Calculated properties

[r²SCAN] ZrNb3S6 in P6322: field gradient Vzz (Zr) = -7.64 ×10²¹ V/m², field gradient's asymmetry (Zr) = 0.68, quadrupole coupling size (Zr) = 32.5 MHz, highest NQR line (Zr) = 9.07 MHz, field gradient Vzz (S) = 1.97 ×10²¹ V/m², field gradient's asymmetry (S) = 0.48
[r²SCAN] Nb2PtSn in P4/mmm, No. 123: field gradient's asymmetry (Nb) = 0.26, field gradient Vzz (Pt) = -23.5 ×10²¹ V/m², field gradient's asymmetry (Pt) = 0.00
[r²SCAN] amorphous Si36Zr64 alloy (remark: a learned potential made the glass): Young's modulus = 116.255 GPa
[r²SCAN+rVV10] 3C-Ag(111) deposited on TaN(10-10) (P-62m): work of separation = 2.31 J/m², shortest distance across = 2.86 Å, contact potential = -0.19 eV
[r²SCAN+rVV10] GeNbSe4 in P2_1, No. 4: formation energy = -0.60 eV/atom
[r²SCAN] Li4ScOsO6 in C2, 189Os Mössbauer spectrum: quadrupole coupling (Os) = -1.25 mm/s, field gradient Vzz (Os) = -1.76 ×10²¹ V/m², field gradient's asymmetry (Os) = 0.47
[r²SCAN+rVV10 with HSE06 band edges] Bi2Te3 on ZrNI (remark: this method failed a lab check: barrier for holes): hole barrier from the lower sheet into the upper = 0.163 eV
[r²SCAN + spin-orbit coupling] YFeNiSi2 in I-4m2, No. 119: orbital moments (spins along c, Fe) = 0.035 μB, orbital moments (spins along [1 −1 0], Fe) = 0.047 μB
[r²SCAN] La2IrInC in P4/mmm, No. 123: quadrupole coupling size (Ir) = 1364 MHz, highest NQR line (Ir) = 682 MHz
[r²SCAN] Ba2GeIr3O12 in R-3m, No. 166, 193Ir Mössbauer parameters: quadrupole splitting (Ir) = -3.78 mm/s, field gradient Vzz (Ir) = -24.5 ×10²¹ V/m², field gradient's asymmetry (Ir) = 0.12
[r²SCAN] Y11Au4Al9 in Cmmm, 197Au Mössbauer spectrum: quadrupole splitting (Au) = 2.55 mm/s, field gradient Vzz (Au) = 23.4 ×10²¹ V/m², field gradient's asymmetry (Au) = 0.40
[r²SCAN] KFeIO6 in P312, No. 149: site moments (Fe) = 1.67 μB